| crystal | functional | result |
|---|---|---|
| oxygen chemisorbed on a one-atom-thick nickel overlayer on the (111) face of copper | PET-MAD (a learned potential) | oxygen adsorption energy (θ = 1/4 ML) -3.90 eV; differential E_ad of O (θ from 1/4 to 1/2 ML) -2.92 eV; differential O chemisorption energy (1/2 → 1 ML) -1.24 eV; perpendicular O–substrate stretch at θ = 1/4 ML 513 cm^-1 |
| Se for Si in plane 5 (site 1, with 2 Ge and 2 Si as neighbours) at a contact of amorphous Ti0.50(Si,Ge)0.50 on Si0.5Ge0.5, sample 2 | r2SCAN | V_doped − V_undoped 8.12 Å³; energy retained once the dopant has been removed 0.00071 eV; magnitude of the volume change remaining once the dopant is removed 0.15 Å³ |
| copper sigma-11 (332) grain boundary | r²SCAN (on a learned potential's structure) | specific resistance 0.1801 fΩ m² |
| (112̄3) grain boundary in Ru with a vacancy at the expanded site | r2SCAN | average segregation energy per defect -2.20 eV; GB energy 2.22 J/m2; GB expansion e_GB 0.325 Å; specific resistance 0.7628 fΩ m² |